compound & symmetry & case & method & remark & result \\
\hline
beta-Sn3N4 & - & (0001) slab, film thickness 5.2 Å & LDA & doubtful: it includes the strain energy of another functional's geometry & E_surf 1.90 J/m² \\
TiSiO4 & P321 & - & GGA-PBE & - & average electronic part of the relative permittivity 2.743; directionally averaged long-wavelength refractive index 1.656; optical anisotropy Δn (ne − no) -0.004 \\